Simulation summary

Au5Nb in P2/m
functional: r2SCAN
elastic Debye temperature: 169.9 K

Cu6GeZn5 in P2/m
functional: HSE06
remark: doubtful: it includes the strain energy of another functional's geometry
formation energy: -0.06 eV per atom

ordered In1.5Al0.5NP in Amm2, neutral Al vacancy, cell size N_atoms = 32
functional: r2SCAN
largest shift of a host atom: 0.710 Å

C3N5Ta3W5 in Pm, neutral N vacancy (site 4 of 5), cell size N_atoms = 32
functional: r2SCAN
mean outward shift of the defect site's first shell of neighbours: -0.170 Å
largest shift of a host atom: 0.606 Å

Ag3LaPt2 in P6/mmm
functional: rev-vdW-DF2
density of states within about 0.4 eV of the Fermi level: 0.348 states/eV per atom

GaPdSc (001) surface in Pnma, film thickness 11.2 Å
functional: LDA
work function: 4.49 eV

Mg2SrZn2 in I4/mmm
functional: PBEsol
formation energy: -0.16 eV per atom

LuO8Si2Ta in I-4m2, neutral Si vacancy (site 2 of 2), pure-element reservoirs, 36-atom supercell
functional: r2SCAN
formation energy: 12.16 eV

Ca2CrNbO6 (010) surface in P2_1/c, film thickness 11.0 Å
functional: PBEsol
remark: not the ground state
largest spin moment on one atom: 2.362 μB

Hf2RuZn in P4/mmm, (110) surface, 9.1 Å film
functional: r2SCAN
calculated band gap: 0.00 eV

Mg8Bi in I4/mmm
functional: HSE06
remark: doubtful: it includes the strain energy of another functional's geometry
formation energy: -0.05 eV per atom

Ba3NF3 in P21/m, As substituting for N, 1 in 4
functional: MS1
remark: doubtful: it includes the strain energy of another functional's geometry
substitution energy: -0.56 eV

Mg2MnPd3 in P-3m1, (10-10) surface, 7.6 Å film
functional: r2SCAN
remark: not the ground state
density of states within about 0.2 eV of the Fermi level: 0.384 states/eV per atom
spin polarisation near the Fermi level: -9.54 %

Ca2GaAl2 in C2/m, (010) surface, 8.9 Å film
functional: HSE06
density of states within about 0.2 eV of the Fermi level: 0.457 states/eV per atom

Cu4InTe8Tl3 in C2
functional: PBEsol
volume: 30.4 Å³ per atom

ordered Cd0.2Zn0.8Te (010) surface in Cm, film thickness 6.5 Å
functional: r2SCAN
surface energy: 0.32 J/m²

Al6CoRu5 in P4/mmm, neutral Ru vacancy (site 2 of 3), pure-element reservoirs, 24-atom supercell
functional: HSE06
remark: doubtful: it includes the strain energy of another functional's geometry
formation energy: 1.75 eV

Hf5Sn3 in P6_3/mcm, neutral B at an interstitial site, cell size N_atoms = 32
functional: LDA
density of states within about 0.4 eV of the Fermi level: 0.597 states/eV per atom

CPRu2Y (100) surface in Cmcm, film thickness 5.6 Å
functional: optB88-vdW
remark: doubtful: it includes the strain energy of another functional's geometry
surface energy: 2.23 J/m²

MgZn2S2Se in Imm2
functional: r2SCAN
calculated widest gap near the Fermi level: 2.682 eV
calculated gap between filled and empty levels: 2.682 eV

Cu3Pd2Y2 in C2/m
functional: SG4
density of states within about 0.2 eV of the Fermi level: 0.497 states/eV per atom

Al4CuNi2 (11-20) surface in R3m, film thickness 5.5 Å
functional: r2SCAN
surface energy: 1.49 J/m²

NbPd5 in C2/m, Pd-site Pt (site 2 of 3), 5% Pt-doped
functional: rMS-RPBEl
density of states within about 0.4 eV of the Fermi level: 0.787 states/eV per atom

Al4Co3 (11-20) surface in R3m, film thickness 5.4 Å
functional: HISS
remark: doubtful
work function: 4.18 eV

Rb3K3Cd6AsP5 in P31m
functional: HSE06
volume: 29.7 Å³ per atom

As3Pd4Sr2 (100) surface in I-4m2, film thickness 4.3 Å
functional: SCAN+rVV10
remark: doubtful
density of states within about 0.2 eV of the Fermi level: 0.676 states/eV per atom

Co2ZnAl3 in P4/mmm, (110) surface, 8.1 Å film
functional: N12
density of states within about 0.2 eV of the Fermi level: 0.578 states/eV per atom
spin polarisation near the Fermi level: -20.92 %
largest spin moment on one atom: 0.551 μB

N3Zr4 in Cmmm
functional: r2SCAN
density of states within about 0.4 eV of the Fermi level: 0.383 states/eV per atom

AlPt5 in P-62m, neutral Al vacancy, 36-site supercell, μ_Al at the Al-rich limit
functional: r2SCAN+SOC
remark: doubtful: it includes the strain energy of another functional's geometry
formation energy: 3.72 eV

Se4Ti3 in C2/m
functional: optPBE-vdW
density of states within about 0.2 eV of the Fermi level: 0.944 states/eV per atom

Hf2S3Se3Zr in R3, Zr-site vanadium, 1-in-4 replacement
functional: MACE-MPA-0 (machine-learned potential)
remark: doubtful: it includes the strain energy of another functional's geometry
substitution energy: 2.44 eV

La2MgPt2 in P4/mbm
functional: HSE03
calculated band gap: 0.00 eV